With r2SCAN+rVV10, we obtain for a freestanding Hf0.5Zr0.5O2 membrane with (010) faces and 8 cation layers, derived from the polar oIII polymorph (Pca2_1) (polar axis c, Hf and Zr in alternate planes, bare) (remark: not checked against measurements) a mean bond distance from surface O to its 2 nearest-neighbor cations of 1.98 Å, an average Bader charge on surface O atoms bonded to 2 cations of -1.23 e, a mean bond distance from surface O to its 4 nearest-neighbor cations of 2.22 Å and an average Bader charge on surface O atoms bonded to 4 cations of -1.37 e. With r2SCAN+rVV10, we obtain for a C atom (bonded to 3 H and O) of intact adsorbed SiMe3(OMe) on Al2O3(0001) (α phase, clean surface) (coverage 0.73 per nm²) (remark: at best metastable, as a reacted form is lower) a bond distance R(C–H) of 1.09 Å, a bond distance R(C–O) of 1.46 Å and a height z (z = 0 at the top heavy atom of the adsorbate-free surface) of 2.7 Å. With ωB97M-V//ωB97X-D3(BJ), we obtain for dissociative electron attachment to gas-phase SiCl2I yielding SiCl2⁻ + I (remark: not checked against measurements) a thermodynamic threshold (T = 0 K) of 0.10 eV. Calculations on an N vacancy near the interface of SiO2 on Si3N4 (3.6 Å into the amorphous Si3N4 from interface 2, at a site bonded to 3 Si) with r²SCAN (remark: one site in one model; the same calculation in HSE06 missed its lab check) yield a (0/-1) charge transition level above the a-Si3N4 VBM of 2.31 eV. Calculations on the gas-phase dissociative ionization e⁻ + VO(OMe)2 → V(OMe)2⁺ + O + 2 e⁻ with PBE0-D3(BJ)//ωB97X-D3(BJ) (remark: not checked against measurements) yield a thermodynamic threshold (T = 0 K) of 12.79 eV. With rev-vdW-DF2, we obtain for the reaction Ti(N(CH3)2)2(NH3)* → Ti(N(CH3)2)(NH3)* + N(CH3)2* on N/Ti-terminated TiN(100) (remark: this method puts whole depositions too far uphill) an energy change of the surface reaction, each species adsorbed on its own of 1.33 eV. With r²SCAN, we obtain for an O atom (bonded to 2 In, 1 Ga and 1 Zn; 3.49 Å from the defect) at interstitial H (charge +1; as a hydroxyl; nearest metals Ga at 2.5 Å, In at 2.7 Å, In at 2.7 Å, In at 2.8 Å and Zn at 3.1 Å) in amorphous InGaZnO4 of low density (5.53 g/cm³) (remark: not checked against measurements; a learned potential made the glass; without the cell's charged background, about 0.2 eV higher per unit of positive charge; with the core hole its sign may differ) an initial-state O 1s core-level binding energy shift relative to the O average in the defect-free film of 0.50 eV and an O 1s binding energy shift without final-state effects, relative to the same atom in the absence of the defect of 0.00 eV. With detailed balance with unit sticking on RPBE//rev-vdW-DF2, we obtain for HF* on the Si-terminated RhSi(011) surface (MnP structure type, axes b < a < c) (remark: the same calculation in rev-vdW-DF2 missed its lab check on binding energies) a desorption rate constant at 200 °C, log10(k/s⁻¹) of 12.9, a desorption rate constant at 300 °C, log10(k/s⁻¹) of 13.0 and a desorption rate constant at 400 °C, log10(k/s⁻¹) of 13.0. Calculations on the reaction Rh(CH3)(CO)2* + H* → Rh(CO)2* + CH4* on Rh(111) with rev-vdW-DF2 (remark: this method missed its lab check) yield a barrier height from the separately adsorbed reactants of 0.97 eV. With PBE0-D3(BJ), we obtain for the gas-phase reaction Sn(iPr)(NMe2)3 + NH3 → Sn(NH2)(NMe2)3 + C3H8 (remark: not checked against measurements) a ΔH_rxn at 298 K of -18.5 kJ/mol and an entropy of reaction, ΔS_rxn (T = 298 K, P = 1 bar) of 25 J/(mol K). With DD-PBE0, we obtain for O vacancy in amorphous In–Ga–Zn–O with a cation ratio In:Ga:Zn of 2:1:1 (171-atom sample no. 4) (remark: a learned potential made the glass; not checked against measurements; the highest saddle's energy is only estimated; corrected for the glass's own relaxation) an Em (long-range, from the deepest site), q = +2 of 1.11 eV. Calculations on perovskite BaZrO3 with 6 Ca for Ba in 8 formula units (one quasi-random cell, stress-free, space group P42mc, pseudocubic axes a ≤ b ≤ c) with GGA-PBEsol (remark: not checked against measurements) yield a length of lattice vector a of 4.043 Å, a unit-cell edge length b of 4.050 Å, a cell parameter along the c axis of 4.050 Å and a volume per f.u. of 66.31 Å³. With RPBE, we obtain for Co_2 on clean Ta-terminated θ-TaN(0001) (lowest form found, unreacted with the surface) (remark: the same calculation in r2SCAN+rVV10 missed its lab check; its magnetic state differs between methods) an Eb = [n E_adatom/slab − E_cluster/slab − (n − 1) E_slab]/n of -0.04 eV, a dissociation energy for loss of one atom as an isolated adatom of -0.09 eV, an energy per atom above the bulk-metal reference of -0.03 eV and an average energy per atom needed to remove all atoms of the cluster from the surface to vacuum as free atoms of 4.39 eV. With PBEsol ΔSCF on HSE06 geometries, we obtain for the mean line of the regular O atoms inside the amorphous SiO2 in a stack of amorphous SiO2 layer on beta-Ga2O3(010) (remark: one small model of the interface; includes this model's interface dipole) an O 1s binding energy shift with respect to the average peak position within the β-Ga2O3 of 1.00 eV. Calculations on m-phase HfO2 (P21/c) with a tin content of 18.8% of all cations (stress-free, one quasi-random Hf26Sn6O64 cell) with HSE06 on r2SCAN+rVV10 geometries (remark: not checked against measurements) yield a theoretical Eg (counting any defect levels) of 4.96 eV. Calculations on the hydrogen-beryllium pair (H(i)–Be(C)) in cubic diamond (C) (charge -1, Cs symmetry, atom: the defect's Be, with 1 H and 4 C as neighbours) with r²SCAN yield a largest principal self-force constant with all other atoms frozen of 41.9 eV/Å², a self-force constant along the middle principal axis with the rest of the lattice frozen of 40.3 eV/Å² and a minimum principal value of the onsite force-constant tensor Φii (all other atoms clamped) of 15.8 eV/Å².